Simulation summary

formula & system & theory & remark & result \\
\hline
pristine TiN(100) & F atom (in C4F6; bonded to C, and to Ti of the surface; one of 2 alike) of reacted octafluorocyclobutane (split into C4F6 (on Ti) and 2 × F (on Ti)), surface coverage 0.86 nm⁻² & r2SCAN+rVV10 & other products may be lower & bond length F-C 1.38 Å; bond length F-Ti (to the surface) 2.40 Å; height above the adsorbate-free surface's top heavy atom 2.3 Å \\
amorphous Al$_2$O$_3$ bearing 7.2 OH groups per square nanometer & F atom (in a molecule with no bond to the surface; bonded to C; one of 3 alike) of intact adsorbed CF3COOH, surface coverage 0.90 nm⁻² & r2SCAN+rVV10 & one small patch, and a learned potential made the glass; the surface is metastable, as it has a lower form; at best metastable, as a reacted form is lower & bond length F-C 1.35 Å; height above the adsorbate-free surface's top heavy atom 0.3 Å \\
adsorbate-free Ru (0001) facet & F atom (bonded to C) of intact adsorbed CF2, surface coverage 0.99 nm⁻² & r2SCAN+rVV10 & - & bond length F-C 1.34 Å; height above the adsorbate-free surface's top heavy atom 2.7 Å \\